DFT results

According to PBE0-D3(BJ)//ωB97X-D3(BJ), the gas-phase formation of Hf(HCOO)F₃ and HF from HfF₄ and HCOOH by protonolysis (remark: the same calculation in ωB97M-V missed its lab check on transition metals' reaction enthalpies) has a ΔHr(T = 298 K) of 12.8 kJ/mol. At the ωB97M-V//PBE0-D3(BJ) level, the gas-phase reaction SiMe3(NHSiMe3) + HF → SiMe2F(NHSiMe3) + CH4 shows a 298 K reaction enthalpy of -161.5 kJ/mol, a ΔGr at 298 K and 1 bar of -162 kJ/mol, a ΔGr at 500 K and 1 bar of -162 kJ/mol and a ΔGr at 700 K and 1 bar of -160 kJ/mol. At the ωB97M(2)//PBE0-D3(BJ) level, the gas-phase reaction Mo(NtBu)2(OiPr)2 → Mo(NtBu)2H(OiPr) + Me2CO (remark: not checked against measurements) shows a 298 K reaction enthalpy of 139.6 kJ/mol. At the PBE0-D3(BJ) level, the gas-phase reaction Pt(MeCp)(CH3)3 → Pt(MeCp)(CH2)(CH3) + CH4 (remark: not checked against measurements) shows a ΔHr(T = 298 K) of 90.2 kJ/mol and a reaction entropy at 298 K and 1 bar of 132 J/(mol K). At the r2SCAN-D4//PBE0-D3(BJ) level, the gas-phase reaction SiH2Br2 → SiBr2 + H2 shows a 298 K reaction enthalpy of 147.4 kJ/mol. At the RPBE//PBE0-D3(BJ) level, the gas-phase reaction cyclo[C(CH(CH3)2)CH2CH2C(CH3)CHCH] → cyclo[C(CH3)CH2CH2C(CHCH3)CHCH] + CH3 shows a ΔHr(T = 298 K) of 223.1 kJ/mol. At the PBE0-D3(BJ)//ωB97X-D3(BJ) (ωB97X-V for some structures) level, the gas-phase ligand exchange Ru(Me-amd)2(CO)2 + AlH3 → RuH(Me-amd)(CO)2 + AlH2(Me-amd) (Me-amd: N,N'-dimethylacetamidinate) (remark: not checked against measurements) shows a ΔHr(T = 298 K) of -135.9 kJ/mol. According to ωB97M(2)//PBE0-D3(BJ), the gas-phase reaction ZrEtCl3 → ZrHCl3 + C2H4 (remark: not checked against measurements) has a 298 K reaction enthalpy of 141.0 kJ/mol. According to ωB97M(2)//PBE0-D3(BJ), the gas-phase reaction AlMe2(NEtMe) → AlHMe2 + MeN=CHMe (remark: not checked against measurements) has a 298 K reaction enthalpy of 167.5 kJ/mol. According to PBE0-D3(BJ), the gas-phase reaction BMe2(NHEt) → BHMe2 + HN=CHMe (remark: not checked against measurements) has a 298 K reaction enthalpy of 235.8 kJ/mol and a reaction entropy at 298 K and 1 bar of 170 J/(mol K). At the PW6B95-D3(BJ)//ωB97X-D3(BJ) level, the gas-phase oxidative addition Ru(dmbd)(CO)2 + CH3OH → RuH(CH3O)(dmbd)(CO)2 (dmbd: 2,3-dimethylbutadiene) (remark: the same calculation in ωB97M-V missed its lab check on transition metals' reaction enthalpies; a species has a lower, rearranged form; the path may end in a higher isomer of the product) shows a ΔHr(T = 298 K) of 18.9 kJ/mol. According to CCSD(T)//ωB97X-D3(BJ), the gas-phase ligand exchange TaI5 + SiH2Cl2 → TaClI4 + SiH2ClI (remark: not checked against measurements) has a ΔHr(T = 298 K) of 6.9 kJ/mol. According to CCSD(T)//PBE0-D3(BJ), the gas-phase reaction BHI2 → BI2 + H (remark: not checked against measurements) has a ΔHr(T = 298 K) of 421.6 kJ/mol. At the PBE0-D3(BJ) level, the gas-phase reaction GaBr3 + HF → GaFBr2 + HBr shows a 298 K reaction enthalpy of 47.7 kJ/mol and a reaction entropy at 298 K and 1 bar of 15 J/(mol K). According to r2SCAN-D4//PBE0-D3(BJ), the gas-phase reaction AlH(N(CH3)2)2 → AlH(N(CH3)2) + N(CH3)2 (remark: not checked against measurements) has a ΔHr(T = 298 K) of 350.2 kJ/mol. According to PBE0-D3(BJ), the gas-phase reaction LiEt → LiH + C2H4 (remark: not checked against measurements) has a 298 K reaction enthalpy of 95.5 kJ/mol and a reaction entropy at 298 K and 1 bar of 117 J/(mol K). At the rev-vdW-DF2//PBE0-D3(BJ) level, the gas-phase reaction CH2ICHO → CH2CHO + I shows a ΔHr(T = 298 K) of 196.9 kJ/mol. At the PBE0-D3(BJ) level, the gas-phase reaction Ti(NMe2)3(NiPr2) → TiH(NMe2)3 + iPrN=CMe2 (remark: not checked against measurements) shows a 298 K reaction enthalpy of 170.7 kJ/mol and a reaction entropy at 298 K and 1 bar of 205 J/(mol K). At the CCSD(T)//PBE0-D3(BJ) level, the gas-phase reaction Ca(NMe2)2 → CaH(NMe2) + MeN=CH2 (remark: not checked against measurements) shows a 298 K reaction enthalpy of 158.0 kJ/mol. According to CCSD(T)//PBE0-D3(BJ), the gas-phase reaction Al(NEtMe)3 → Al(NHMe)(NEtMe)2 + C2H4 (remark: not checked against measurements) has a 298 K reaction enthalpy of 72.8 kJ/mol. According to ωB97M(2)//PBE0-D3(BJ), the gas-phase reaction RhO2 → Rh + O2 (remark: not checked against measurements; spin-orbit coupling is treated only roughly; a ground state's spin is unsure) has a ΔHr(T = 298 K) of 397.4 kJ/mol. At the ωB97M-V//PBE0-D3(BJ) level, the gas-phase reaction Si(CH3)3(OC(CH3)(CHC(CH3)(O))) → Si(CH3)3(OH) + CH3C(O)CHCCH2 (remark: not checked against measurements) shows a ΔHr(T = 298 K) of 124.5 kJ/mol. At the CCSD(T)//PBE0-D3(BJ) level, the gas-phase reaction AlMe2(NiPr2) → AlHMe2 + iPrN=CMe2 (remark: not checked against measurements) shows a 298 K reaction enthalpy of 157.5 kJ/mol. According to RPBE//PBE0-D3(BJ), the gas-phase reaction AlH2(MeCp) → AlH2 + MeCp (remark: not checked against measurements) has a ΔHr(T = 298 K) of 278.5 kJ/mol. According to PBE0-D3(BJ)//ωB97X-D3(BJ), the gas-phase reaction of CuCl with HI giving the oxidative-addition product CuHClI (remark: the same calculation in ωB97M-V missed its lab check on transition metals' reaction enthalpies; a species has a lower, rearranged form; a species is a high-lying triplet, not what would really form) has a ΔHr(T = 298 K) of 89.8 kJ/mol. At the r2SCAN+rVV10//PBE0-D3(BJ) level, the gas-phase reaction Pt(MeCp)(CH3)3 → Pt(CH3)2 + cyclo[C(CH3)CHCH(CH3)CHCH] (remark: not checked against measurements) shows a ΔHr(T = 298 K) of 154.9 kJ/mol. According to CCSD(T)//ωB97X-D3(BJ), the gas-phase protolysis SiCl(CH3)3 + N2H4 → SiCl(CH3)2(NHNH2) + CH4 has a ΔHr(T = 298 K) of -65.3 kJ/mol. At the r2SCAN-D4//PBE0-D3(BJ) level, the gas-phase reaction ZnHPh → Zn + C6H6 (remark: not checked against measurements) shows a 298 K reaction enthalpy of -17.8 kJ/mol. At the ωB97M-V//PBE0-D3(BJ) level, the gas-phase reaction Zn(NEt2)2 → ZnH(NEt2) + EtN=CHMe (remark: not checked against measurements) shows a 298 K reaction enthalpy of 85.2 kJ/mol, a ΔGr at 298 K and 1 bar of 29 kJ/mol, a ΔGr at 500 K and 1 bar of -12 kJ/mol and a ΔGr at 700 K and 1 bar of -54 kJ/mol. According to ωB97M-V//PBE0-D3(BJ), the gas-phase reaction CH3NHCN → CH3NCN + H (remark: not checked against measurements) has a ΔHr(T = 298 K) of 380.7 kJ/mol. According to ωB97M-V//PBE0-D3(BJ), the gas-phase reaction SbH2Me → SbH + CH4 (remark: not checked against measurements) has a 298 K reaction enthalpy of 58.7 kJ/mol, a ΔGr at 298 K and 1 bar of 25 kJ/mol, a ΔGr at 500 K and 1 bar of 2 kJ/mol and a ΔGr at 700 K and 1 bar of -21 kJ/mol. At the r2SCAN-D4//PBE0-D3(BJ) level, the gas-phase reaction Al(CH3CH(CH2)CH3)Cl2 → AlHCl2 + CH3C(CH2)CH3 (remark: the same calculation in ωB97M-V missed its lab check) shows a ΔHr(T = 298 K) of 115.3 kJ/mol.